DFT results

Task: estimate the DFT-LDA result for a neutral sulfur monovacancy in Bi$_2$Cu$_2$LaS$_2$O$_4$ (space group I4/mmm) (33-atom cell, from the pure elements) (remark: doubtful: it includes the strain energy of another functional's geometry).
Answer: ΔE$_f$ 1.65 eV

Task: estimate the HSE06 hybrid DFT result for a neutral zirconium monovacancy (site 2 of 5) in Zr$_{12}$HfMg$_3$ (space group P4/mmm) (32-atom cell, from the pure elements) (remark: doubtful: it includes the strain energy of another functional's geometry).
Answer: ΔE$_f$ 2.75 eV

Task: estimate the HSE06 hybrid DFT result for a neutral lanthanum monovacancy in LaLuO$_2$ (space group R$\bar{3}$m) (28-atom cell, from the pure elements) (remark: doubtful: it includes the strain energy of another functional's geometry).
Answer: ΔE$_f$ 0.92 eV

Task: estimate the SevenNet-l3i5 (machine-learned potential) result for a neutral germanium interstitial in Cu$_2$BeGeTe$_4$ (space group I$\bar{4}$) (40-atom cell, from the pure elements).
Answer: ΔE$_f$ 1.29 eV

Q: What does DFT (PBEsol) give for a neutral indium-on-hafnium antisite in InIr$_2$Hf (space group I4/mmm) (32-atom cell, from the pure elements)?
A: The ΔE$_f$ is 2.39 eV.

Q: What does DFT (PBEsol) give for a neutral potassium-on-cesium antisite (site 3 of 3) in Ag$_2$KCs$_3$Sb$_2$ (space group Pm) (32-atom cell, from the pure elements)?
A: The ΔE$_f$ is 0.15 eV.

Task: estimate the PET-OMAD-S (machine-learned potential) result for a neutral zinc-on-magnesium antisite (next to 1 Au, 3 Mg and 12 Zn) in Zn$_8$AuMg$_3$ (space group Cm) (36-atom cell, from the pure elements).
Answer: ΔE$_f$ 0.57 eV

Task: estimate the rev-vdW-DF2 result for a neutral sulfur monovacancy (site 2 of 4) in WSSe (space group Pm) (24-atom cell, from the pure elements).
Answer: ΔE$_f$ 3.46 eV

Task: estimate the r²SCAN+D3(BJ)-ATM result for a neutral aluminum-on-gallium antisite (site 5 of 6) in AlGa$_6$InP$_8$ (space group P1) (32-atom cell, from the pure elements).
Answer: ΔE$_f$ -0.11 eV

Task: estimate the PET-OMat-S (machine-learned potential) result for a neutral Mo-on-Te antisite (site 1 of 2) in ZrMo3S6Te2 (space group P3m1) (36-atom cell, from the pure elements) (remark: doubtful: it includes the strain energy of another functional's geometry).
Answer: ΔE$_f$ 3.48 eV

Task: estimate the PET-OMat-S (machine-learned potential) result for a neutral zirconium monovacancy (next to 3 C and 3 N) in NbZr$_3$C$_2$N$_2$ (space group R$\bar{3}$m) (32-atom cell, from the pure elements).
Answer: ΔE$_f$ 4.56 eV

Q: What does HSE06 hybrid DFT give for a neutral Cu vacancy (next to 1 Au, 1 In and 6 Sn) in Au2Cu3InSn6 (space group R-3) (24-atom cell, from the pure elements) (remark: doubtful: it includes the strain energy of another functional's geometry)?
A: The ΔE$_f$ is 0.20 eV.

Task: estimate the HSE06 hybrid DFT result for a neutral cadmium monovacancy (site 1 of 2) in Cd$_3$S$_2$Se (space group Immm) (30-atom cell, from the pure elements) (remark: doubtful: it includes the strain energy of another functional's geometry).
Answer: ΔE$_f$ 3.34 eV

Q: What does r²SCAN+D3(BJ) give for neutral oxygen in an interstitial position in WNb$_2$TaSe$_8$ (space group Pmm2) (24-atom cell, from the pure elements)?
A: The ΔE$_f$ is -1.44 eV.

Q: What does DFT (PBEsol) give for a neutral Te-on-Si antisite (4-fold site) in a sheet of Si2Te3 (30-atom cell, Si-rich) (remark: doubtful)?
A: The ΔE$_f$ is 1.15 eV.

Q: What does PBEsol+D3 give for a neutral P vacancy (next to 1 As and 3 Ga) in Ga3P2As (space group C2/m) (36-atom cell, from the pure elements) (remark: doubtful: it includes the strain energy of another functional's geometry)?
A: The ΔE$_f$ is 2.32 eV.

Task: estimate the r2SCAN meta-GGA result for neutral hydrogen in an interstitial position in Al$_2$Ga$_5$InP$_8$ (space group Pm) (32-atom cell, from the pure elements).
Answer: ΔE$_f$ 2.30 eV

Task: estimate the r²SCAN+rVV10 result for a neutral strontium monovacancy (site 1 of 2) in Sr$_3$BaS$_4$ (space group P4/mmm) (32-atom cell, from the pure elements).
Answer: ΔE$_f$ 8.39 eV

Task: estimate the r²SCAN+SOC result for a neutral rhodium monovacancy in RhTi$_2$C (space group R$\bar{3}$m) (28-atom cell, from the pure elements) (remark: doubtful: it includes the strain energy of another functional's geometry).
Answer: ΔE$_f$ 2.44 eV

Q: What does MACE-MPA-0+D3(BJ) (machine-learned potential) give for a neutral sodium monovacancy (site 2 of 3) in NpNa$_5$O$_6$ (space group C2/m) (36-atom cell, from the pure elements)?
A: The ΔE$_f$ is 3.65 eV.

Q: What does r2SCAN meta-GGA give for a neutral boron monovacancy in Pt$_6$CaB$_2$ (space group P$\bar{3}$1m) (27-atom cell, from the pure elements)?
A: The ΔE$_f$ is 1.93 eV.

Task: estimate the r2SCAN meta-GGA result for a neutral Ru vacancy (next to 2 Rh and 10 Ru) in Ru5Rh (space group R32) (24-atom cell, Ru-rich).
Answer: ΔE$_f$ 2.53 eV

Task: estimate the r²SCAN+SOC result for a neutral zirconium monovacancy (site 1 of 2) in Pd$_{12}$Zr$_3$Mg (space group P4/mmm) (32-atom cell, from the pure elements) (remark: doubtful: it includes the strain energy of another functional's geometry).
Answer: ΔE$_f$ 4.78 eV

Task: estimate the DFT (PBEsol) result for a neutral Hf-on-In antisite in HfFeRhIn (space group F-43m) (32-atom cell, from the pure elements).
Answer: ΔE$_f$ -0.57 eV